Calculations on Ti3Ni2AgAl15 (Cm) with MACE-MPA-0 (machine-learned potential) yield a mean atomic volume of 15.7 Å3/atom. With PET-OMAD-S (machine-learned potential), we obtain for monoclinic Sn6Se2S3 (C2, #5) a mean atomic volume of 24.5 Å3/atom.